ZrW2TiSi4 (space group Pm) by DFT (r2SCAN) => density of states within about 0.2 eV of the Fermi level 0.599 states/eV per atom
WGeSi (space group I4mm), under biaxial strain of +1% in the (001) plane by revPBE => density of states within about 0.2 eV of the Fermi level 0.168 states/eV per atom, mean Fermi velocity 4.614 10⁵ m/s, energy relative to the unstrained cell 3.809 meV/atom, mean in-plane stress, positive in tension 4.125 GPa
HfZrC2 (space group P4/mmm) by DFT (r2SCAN) => density of states within about 0.2 eV of the Fermi level 0.123 states/eV per atom
Nb2CAs MAX phase (space group P63/mmc), under biaxial strain of -0.75% in the (0001) plane by DFT-LDA => density of states within about 0.2 eV of the Fermi level 0.370 states/eV per atom
Sr2TaSnO6 (space group P4/mmm) by DFT (PBE) (remark: doubtful) => density of states within about 0.2 eV of the Fermi level 0.168 states/eV per atom
CdMn3Te4 (space group P-3m1), +3% uniaxial deformation along [11-20] by DFT (PBE) (remark: not the ground state) => density of states within about 0.2 eV of the Fermi level 0.560 states/eV per atom, spin polarisation near the Fermi level 19.84 %, largest spin moment on one atom 3.988 μB, energy relative to the unstrained cell 2.616 meV/atom, uniaxial stress, positive in tension 1.193 GPa
TiMoN2 (space group P-3m1) by RPBE => density of states within about 0.2 eV of the Fermi level 0.310 states/eV per atom, mean Fermi velocity 3.535 10⁵ m/s, shear modulus (Hill average) 203.3 GPa, Young's modulus (Hill average) 495.4 GPa, elastic constant C11 499.4 GPa, elastic constant C12 164.2 GPa
GeSi3C3Sn (space group R3m) by rev-vdW-DF2 => density of states within about 0.2 eV of the Fermi level 0.240 states/eV per atom
antiperovskite Cr3GaN (space group Pm-3m) by DFT (PBE) => density of states within about 0.2 eV of the Fermi level 1.047 states/eV per atom
eta-Hf3N2, (0001) in-plane biaxial strain of +2%, no out-of-plane cell relaxation by rev-vdW-DF2 => density of states within about 0.2 eV of the Fermi level 0.309 states/eV per atom, energy relative to the unstrained cell 17.45 meV/atom, mean in-plane stress, positive in tension 9.652 GPa
fcc iridium by DFT (PBEsol) => density of states within about 0.2 eV of the Fermi level 0.890 states/eV per atom, mean Fermi velocity 8.085 10⁵ m/s, shear modulus (Hill average) 244.0 GPa, Young's modulus (Hill average) 605.0 GPa, elastic constant C11 644.3 GPa, elastic constant C12 258.9 GPa; vs experimental value: shear modulus 210 GPa (fcc, 298 K, annealed), Young's modulus 515 GPa (fcc), C11 590 GPa (fcc), C12 249 GPa (fcc)
Pt4SiGe3 (space group Pm) by MS2 => density of states within about 0.2 eV of the Fermi level 0.236 states/eV per atom
HfTa2Nb2C5 (space group R-3m), under biaxial strain of -4.5% in the (0001) plane by WC => density of states within about 0.2 eV of the Fermi level 0.308 states/eV per atom
Pd6AlBi (space group P4/mmm), -1% uniaxial deformation along [001] by DFT (PBEsol) (remark: doubtful) => density of states within about 0.2 eV of the Fermi level 0.312 states/eV per atom
ReSTe (space group R3m) by rVV10 => density of states within about 0.2 eV of the Fermi level 0.599 states/eV per atom, mean Fermi velocity 4.202 10⁵ m/s
In2Sb2SeTe5 (space group Cm) by DFT-LDA (remark: doubtful) => density of states within about 0.2 eV of the Fermi level 0.181 states/eV per atom
Pb2ZrRuO6 (space group I4/m) by DFT (PBEsol) => density of states within about 0.2 eV of the Fermi level 0.298 states/eV per atom, spin polarisation near the Fermi level -91.49 %, largest spin moment on one atom 1.053 μB
Ag2CuAl (space group P3m1) by DFT (PBE) => density of states within about 0.2 eV of the Fermi level 0.208 states/eV per atom, mean Fermi velocity 10.29 10⁵ m/s
Si3C2Ge (space group I-4m2), +0.8% uniaxial deformation along [110] by vdW-DF => density of states within about 0.2 eV of the Fermi level 0.195 states/eV per atom
MoNbN2 (space group P-6m2), under +2.25% shear between [0001] and [11-20] by DFT (PBE) => density of states within about 0.2 eV of the Fermi level 0.471 states/eV per atom, mean Fermi velocity 3.805 10⁵ m/s, energy relative to the unstrained cell 1.550 meV/atom, shear stress 2.196 GPa
V3Mn3Sn2 (space group Pm), at 7.5 GPa by DFT (r2SCAN) (remark: doubtful) => density of states within about 0.2 eV of the Fermi level 0.637 states/eV per atom, spin polarisation near the Fermi level 14.94 %, largest spin moment on one atom 2.549 μB
perovskite-type YRh3B (space group Pm-3m) by DFT (r2SCAN) => density of states within about 0.2 eV of the Fermi level 0.676 states/eV per atom
NbSeTe (space group P-6m2), +2.25% shear strain between [11-20] and [0001] by PBE+D3(BJ) => density of states within about 0.2 eV of the Fermi level 1.067 states/eV per atom, energy relative to the unstrained cell 0.378 meV/atom, shear stress 0.241 GPa
TaW2 (space group Fmmm) by DFT (PBE) => density of states within about 0.2 eV of the Fermi level 0.460 states/eV per atom, mean Fermi velocity 7.546 10⁵ m/s